DFT results

[PBEsol] ordered MgSe₀.₅Te₀.₅(1 1 0) surface in I4̄2d, 4.4 Å film: γ_surf = 0.36 J m⁻²
[r2SCAN] CrCoP in Pnma: average DOS within approximately ±0.4 eV of the Fermi level = 0.843 states/eV per atom, spin polarization around the Fermi energy = 43.40 %, maximum local spin moment = 2.288 μB
[r2SCAN] LaZr2Ir2 in I4/mmm, neutral Ir interstitial, 25-atom cell: maximum host-atom displacement = 0.433 angstrom
[r2SCAN] Hf₄GePN₂ in P6̄m2: a-axis length = 3.319 angstrom, length of lattice vector c = 12.50 angstrom, mass density = 11.78 g/cc, ⟨d_NN⟩ = 2.378 angstrom, smallest interatomic separation = 2.262 angstrom
[HSE06] Ti2Ir3Rh3 in P-6m2, V substituting for Ti (site 2 of 2), 1 in 6: energy of substitution = 1.07 eV
[HSE06] CsMnVCl₆ in P312, neutral interstitial H (Hᵢ), 27-atom cell: average DOS within approximately ±0.4 eV of the Fermi level = 0.071 states/eV per atom, spin polarization around the Fermi energy = 100 %, total spin moment m_s of the cell = 22 μB, maximum local spin moment = 4.598 μB
[r²SCAN+SOC] Nb₃B₄ in C2/m, Al replacing B (Al(B)) (3-fold site), 1 in 20: average DOS within approximately ±0.4 eV of the Fermi level = 0.290 states/eV per atom
[MACE-MPA-0 (machine-learned potential)] MnFe₇ in I4/mmm: bulk modulus = 154 GPa
[LDA] BaCrS₃ in P6₃/mmc, vanadium replacing Cr, 1 in 6: average DOS within approximately ±0.4 eV of the Fermi level = 0.546 states/eV per atom, spin polarization around the Fermi energy = 50.67 %, total spin moment m_s of the cell = 9.357 μB, maximum local spin moment = 1.926 μB
[r2SCAN] ordered Cd₀.₅Zn₀.₅O(0 1 0) surface in Cmc2₁, 12.6 Å film: theoretical band gap E_g = 0.34 eV
[HSE06] MnCu₄In(101̄0) surface in P6₃mc, 12.7 Å film: workfunction = 4.35 eV
[PBEsol] Zr₅Zn in P4/mmm: average DOS within approximately ±0.2 eV of the Fermi level = 1.211 states/eV per atom
[PBEsol] Na2UO4 in Pbam, (100) surface, 14.2 Å film: γ_surf = 0.53 J m⁻²
[AM05] InNbO₄ in P2/c, As replacing Nb (As(Nb)), 1 in 4 (remark: doubtful: it includes the strain energy of another functional's geometry): energy of substitution = 5.44 eV
[PBEsol] Zr₃TiC₂Sn₂ in P3m1: average DOS within approximately ±0.4 eV of the Fermi level = 0.412 states/eV per atom
[PBEsol] Ag₇Cu in P1̄ (remark: doubtful: the k-mesh, or the interpolation on it, may be too coarse): average DOS within approximately ±0.4 eV of the Fermi level = 0.247 states/eV per atom
[HSE06] Ba₂MgZn₃Al₄ in P4̄m2, neutral missing Ba atom (V(Ba)), 30-atom cell, from the pure elements (remark: doubtful: it includes the strain energy of another functional's geometry): E_form = 3.40 eV
[PBEsol+SOC] hexagonal Gd2O3 in P-3m1: maximum local spin moment = 6.736 μB, largest magnitude of the atomic orbital moment μ_L = 0.016 μB
[HISS+SOC] TaVMoC₂(112̄0) surface in R3m, 7.6 Å film: average DOS within approximately ±0.2 eV of the Fermi level = 0.399 states/eV per atom
[r2SCAN] AgCuSnTe3 in P21/m, neutral H interstitial, 24-atom cell, from the pure elements: E_form = 0.39 eV
[LDA] ZrSnS₂Te₂ in P3m1, In replacing Sn (In(Sn)) (next to 6 S), 1 in 8: average DOS within approximately ±0.4 eV of the Fermi level = 0.330 states/eV per atom
[DD-r²SCANH] ilmenite-type LiNbO₃ in R3̄, Se replacing Nb (Se(Nb)), 1 in 8 (remark: doubtful): theoretical largest spacing between adjacent energy levels near the Fermi level = 2.541 eV [lab value: undoped LiNbO3 (R3c): band gap 4.19 eV (ultraviolet reflectivity)]
[PBEsol] UCuAs₂(1 0 0) surface in P4/nmm, 5.9 Å film: workfunction = 3.90 eV
[OFR2] Sc₅Te₈ in C2/m, Se replacing Te (Se(Te)) (site 2 of 3), 1 in 16: average DOS within approximately ±0.4 eV of the Fermi level = 0.305 states/eV per atom
[vdW-DF2] Sc₃Pt₂In in P4/mmm: average DOS within approximately ±0.2 eV of the Fermi level = 0.752 states/eV per atom
[r²SCAN+rVV10] Sc₃GaAl₂N₆ in P3m1, C replacing N (C(N)) (site 6 of 6), 1 in 18: total spin moment m_s of the cell = 1 μB, maximum local spin moment = 0.509 μB
[PBEsol] ordered Si₀.₅Ge₀.₃₇₅Sn₀.₁₂₅ in C2, Sb replacing Sn (Sb(Sn)), 1 in 6 (remark: doubtful): energy of substitution = 0.34 eV
[HSE06] AmOCl in P4/nmm, Br replacing Cl (Br(Cl)), 1 in 8: total spin moment m_s of the cell = 48 μB, maximum local spin moment = 5.973 μB
[r²SCAN+D3(BJ)-ATM] Cd₆Zn₂SSe₇ in P3m1, neutral missing Cd atom (V(Cd)) (site 4 of 6), 48-atom cell (remark: doubtful: the moment doesn't fit the electron count, so bands are partly filled on this k-mesh): total spin moment m_s of the cell = 1.111 μB, maximum local spin moment = 0.222 μB
[HSE06] TiV₆Mo₅(0 1 0) surface in Cmmm, 6.5 Å film (remark: doubtful: it includes the strain energy of another functional's geometry): γ_surf = 3.03 J m⁻²
[r2SCAN] FeSO₄(1 0 0) surface in Pmn2₁, 11.9 Å film (remark: not the ground state): net magnetic moment μ = 0.67 μ_B/atom
[MACE-MPA-0 (machine-learned potential)] Sr₂AlPbBi₄ in Pmma: maximum zone-centre vibrational frequency of the computational cell = 147.0 cm^-1